| crystal | space group | system | method | remark | result |
|---|---|---|---|---|---|
| gallium(III) nitride | - | vacancy–boron complex (V_N–B_Ga), net spin 0 μB at charge +3 and 1 μB at charge +2 | HSE | one charge is never the lowest (negative U) | transition level above valence band (+3/+2) 0.89 eV; transition level below conduction band (+3/+2) 2.32 eV |
| monoclinic ZrO2 | P21/c | interstitial N, net spin 0 μB at charge +5 and 1 μB at charge +4, in a metastable form at charge +5 | HSE | a lower electronic state was found; one charge is never the lowest (negative U); an unsure charge correction; such energies were too low in their lab check | vertical emission energy if radiative (electron capture at charge +5) 3.28 eV |
| (110)-oriented silicon with hydrogen surface termination outside the reaction site | - | band of the Si-H stretch of SiH bonded to Ge and two Si (one mode per cell) at the reacting site after the step GeH4(g) → GeH3* + H* (at two bonded surface atoms (bare Ge and bare Ge)), 1.3 nm² cell | r2SCAN+rVV10 | not checked against measurements; the product may have lower forms | infrared intensity (per cell, field normal to the surface) 9.1 km/mol |
| first TS of aqueous H3PO4-mediated Sn-N bond cleavage in the oxidised Sn nitride surface model cluster SnF3-NHSn(OH)3 | - | 3 further explicit waters, etchant at 1 mol/L, a path on which the metal first binds the new group; at this point: Sn-O forms | B3LYP-D4/C-PCM | - | Sn-N distance (bond to the leaving group) 2.117 Å; magnitude of the imaginary frequency 61 cm-1; Sn-O distance (forming bond) 3.091 Å; angle between the forming bond and the bond to the leaving group 76 degrees |